Computed values

Compound; Space group; System; Method; Remark; Largest spin moment on one atom [μB]
Ag2 Cr3 S8 Ta1; P2/m, No. 10; -; GGA-PBEsol; not the ground state; 2.677
AgCu2MnSe4; I-42m; -; HSE; -; 3.732
O8 P2 Sc1 V1; C2/m, No. 12; -; r²SCAN; -; 1.627
La2 O6 Sc1 Ti1; P2_1/c, No. 14; (010) surface, 5.7 Å film; HSE; doubtful: the result may have an error that comes from the set-up or the analysis; 0.600
Ge2 Np1 Rh2; I4/mmm, No. 139; (100) surface, 4.0 Å film; GGA-PBEsol; doubtful: the result may have an error that comes from the set-up or the analysis; 3.377
Cu2CrGaO4; C2/m; -; r²SCAN+rVV10; -; 2.554
ScCo; Pm-3m; (110) surface, 13.0 Å film; HSE; -; 1.664
Fe1 O6 Ru1 Sr1; P312, No. 149; (11-20) surface, 5.0 Å film; r²SCAN; -; 2.915
TlCuMnSe2; I-4m2; -; r²SCAN+rVV10; not the ground state; 4.312
Bi1 O1 Se1; I4/mmm, No. 139; nitrogen substitutional on oxygen, 1 in 10; HLE16; -; 0.109
F8 Ni2 Pt1; C2/m, No. 12; (110) surface, 10.8 Å film; GGA-PBEsol; not the ground state; 1.639
Cu2 S5 Sr2 U1; C2/m, No. 12; (010) surface, 5.9 Å film; GGA-PBEsol; -; 2.127
C2 Cr2 Hf3 N3; R3m, No. 160; sulfur substitutional on nitrogen (site 1 of 3), 1 in 12; HSE; -; 2.603
RbInMo2O8 (rubidium indium molybdate); P-3m1, No. 164; fluorine substitutional on oxygen (1-fold site), 1 in 24; GGA-PBEsol; doubtful: differences from other cells or methods may come from unequal k-meshes, smearings or other settings; 0.404
Cu1 O6 Ta1 V1; P1, No. 1; -; WC; not the ground state; 0.549
HgB24P10As10Sb5; C2; -; r²SCAN; doubtful: the moment doesn't fit the electron count, so bands are partly filled on this k-mesh; 0.044